DFT results

Formula  Space group  Case  Method  Remark  Result  experiment
corundum V<sub>2</sub>O<sub>3</sub>  R-3c  (10-10) biaxial strain, ε = -1%  r2SCAN  -  electronic density of states near the Fermi level (within about 0.2 eV) 0.445 states/eV per atom; spin polarization near the Fermi level 100 %; largest single-site spin moment (m<sub>max</sub>) 1.649 Bohr magnetons  unstrained V2O3 (R-3c): ordered moment = 1.2 μB (for V)
ZrCoZn  Cmcm  -  r2SCAN  -  electronic density of states near the Fermi level (within about 0.2 eV) 0.543 states/eV per atom  -
Gd2Ni2GeSi  P-6m2  -  HSE06  -  electronic density of states near the Fermi level (within about 0.2 eV) 0.458 states/eV per atom; spin polarization near the Fermi level -49.90 %; largest single-site spin moment (m<sub>max</sub>) 7.090 Bohr magnetons  -
Sc2N  R-3m  -  HSE06  -  electronic density of states near the Fermi level (within about 0.2 eV) 0.569 states/eV per atom; average electron speed at the Fermi level 3.622 10⁵ m/s; Hill shear modulus 60.04 GPa; E<sub>Hill</sub> 152.1 GPa; C<sub>11</sub> 261.8 GPa; C<sub>12</sub> 69.26 GPa  -
Er<sub>3</sub>InC  Pm-3m  cell parameters taken from Er<sub>3</sub>InO  PBEsol  doubtful  electronic density of states near the Fermi level (within about 0.2 eV) 2.864 states/eV per atom  -
MnAl  P4/mmm  -  PBEsol+SOC  -  electronic density of states near the Fermi level (within about 0.2 eV) 0.996 states/eV per atom; largest single-site spin moment (m<sub>max</sub>) 1.820 Bohr magnetons; maximum on-site orbital magnetic moment (absolute value) 0.034 Bohr magnetons  MnAl (τ, P4/mmm): ordered moment = 1.94 μB (for Mn)
VS  Pnma  -1% biaxial strain in the (001) plane  vdW-DF2  -  electronic density of states near the Fermi level (within about 0.2 eV) 0.922 states/eV per atom; strain energy 2.252 meV per atom; average in-plane normal stress (+ tensile, − compressive) -1.848 GPa  -
CrNi2  Cmcm  -  HSE06  -  electronic density of states near the Fermi level (within about 0.2 eV) 0.458 states/eV per atom  -
W<sub>2</sub>CSi  Imm2  -  r2SCAN  -  electronic density of states near the Fermi level (within about 0.2 eV) 0.229 states/eV per atom; average electron speed at the Fermi level 4.802 10⁵ m/s; intraband plasma frequency ω<sub>p</sub> (isotropic average) 3.472 eV; direction-averaged resistivity scaling figure of merit (ρ<sub>0λ</sub>) 22.90 10⁻¹⁶ Ω m²  -
Ga<sub>2</sub>AlAs<sub>3</sub>  P-3m1  cell parameters taken from In<sub>2</sub>AlAs<sub>3</sub>  r2SCAN  -  electronic density of states near the Fermi level (within about 0.2 eV) 0.558 states/eV per atom; intraband plasma frequency ω<sub>p</sub> (isotropic average) 6.324 eV; in-plane Drude plasma frequency 6.352 eV; c-axis Drude plasma frequency 6.267 eV; direction-averaged resistivity scaling figure of merit (ρ<sub>0λ</sub>) 10.18 10⁻¹⁶ Ω m²; product of resistivity and electron mean free path in the ab plane 10.11 10⁻¹⁶ Ω m²  -
Sc3Sb2  R-3m  -  LDA  -  electronic density of states near the Fermi level (within about 0.2 eV) 1.032 states/eV per atom  -
ZrNiSi  I4/mmm  -  LDA  -  electronic density of states near the Fermi level (within about 0.2 eV) 0.688 states/eV per atom  -
ω-Ti  -  +0.75% uniaxial deformation along [0001]  LDA  -  electronic density of states near the Fermi level (within about 0.2 eV) 1.047 states/eV per atom; average electron speed at the Fermi level 2.278 10⁵ m/s; strain energy 0.591 meV per atom; applied uniaxial stress (σ > 0 for tension) 1.711 GPa  -
LaPdGeP  P4/nmm  -  r2SCAN  -  electronic density of states near the Fermi level (within about 0.2 eV) 0.429 states/eV per atom  -
CGe  Pmm2  -  r²SCAN+SOC  doubtful  electronic density of states near the Fermi level (within about 0.2 eV) 0.072 states/eV per atom  -
LaSnO  P4/nmm  -  LDA  -  electronic density of states near the Fermi level (within about 0.2 eV) 0.226 states/eV per atom  -
Sn2SSeTe2  P3m1  -  r²SCAN+D3(BJ)  -  electronic density of states near the Fermi level (within about 0.2 eV) 0.177 states/eV per atom  -
WRu<sub>5</sub>Al<sub>4</sub>  P4/mmm  -  HSE06  -  electronic density of states near the Fermi level (within about 0.2 eV) 0.390 states/eV per atom; Hill shear modulus 125.4 GPa; E<sub>Hill</sub> 318.8 GPa; C<sub>11</sub> 376.9 GPa; C<sub>12</sub> 141.5 GPa; C<sub>13</sub> 163.4 GPa  -
VCuPd2  I-4m2  -  PBEsol+SOC  -  electronic density of states near the Fermi level (within about 0.2 eV) 0.822 states/eV per atom; largest single-site spin moment (m<sub>max</sub>) 1.078 Bohr magnetons; maximum on-site orbital magnetic moment (absolute value) 0.010 Bohr magnetons  -
CdRh<sub>2</sub>  Fd-3m  -  WC  -  electronic density of states near the Fermi level (within about 0.2 eV) 1.248 states/eV per atom  -
YZrPSe  R3m  -  rev-vdW-DF2  -  electronic density of states near the Fermi level (within about 0.2 eV) 0.307 states/eV per atom; average electron speed at the Fermi level 3.265 10⁵ m/s  -
NiSe2  P-3m1  +2.4% biaxial strain in the (0001) plane  rVV10  -  electronic density of states near the Fermi level (within about 0.2 eV) 0.509 states/eV per atom; average electron speed at the Fermi level 4.705 10⁵ m/s; strain energy 10.43 meV per atom; average in-plane normal stress (+ tensile, − compressive) 3.551 GPa  -
Sc<sub>2</sub>HfIr<sub>2</sub>  P-3m1  -  SCAN  -  electronic density of states near the Fermi level (within about 0.2 eV) 0.539 states/eV per atom  -
Mo<sub>2</sub>Zn  P-3m1  cell parameters taken from Mo<sub>2</sub>Al  HSE06  -  electronic density of states near the Fermi level (within about 0.2 eV) 0.239 states/eV per atom; average electron speed at the Fermi level 6.753 10⁵ m/s  -
ScGa3N3As  P3m1  -  HSE06  -  electronic density of states near the Fermi level (within about 0.2 eV) 0.049 states/eV per atom  -
L10 AuCu  -  -  HSE06  -  electronic density of states near the Fermi level (within about 0.2 eV) 0.217 states/eV per atom; average electron speed at the Fermi level 11.69 10⁵ m/s  -
ZrMoZn4  F-43m  +1% biaxial strain in the (111) plane, other dimensions held  HSE06  -  electronic density of states near the Fermi level (within about 0.2 eV) 0.344 states/eV per atom; strain energy 3.078 meV per atom; average in-plane normal stress (+ tensile, − compressive) 3.136 GPa  -
C40 VSi2  P6222  -  LDA (VWN)  -  electronic density of states near the Fermi level (within about 0.2 eV) 0.581 states/eV per atom  -
MoAs<sub>2</sub>  C2/m  -  HSE06  -  electronic density of states near the Fermi level (within about 0.2 eV) 0.171 states/eV per atom  -
TiIrRhPt  Pmmm  -3% uniaxial deformation along [100]  SCAN  -  electronic density of states near the Fermi level (within about 0.2 eV) 0.363 states/eV per atom; average electron speed at the Fermi level 6.134 10⁵ m/s  -
Mo<sub>2</sub>NiRh  Cmmm  -  MS-PBEl  -  electronic density of states near the Fermi level (within about 0.2 eV) 0.846 states/eV per atom; average electron speed at the Fermi level 3.652 10⁵ m/s  -
MgRh<sub>2</sub>Al  P4/mmm  -  LAK  -  electronic density of states near the Fermi level (within about 0.2 eV) 0.276 states/eV per atom; average electron speed at the Fermi level 7.952 10⁵ m/s  -